Q: What does DFT-PBE give for VNbO₄ in I4̄m2, no. 119 (no spin) (remark: doubtful: it includes the strain energy of another functional's geometry)?
A: The energy relative to the ferromagnetic start is 443.0 meV per V atom.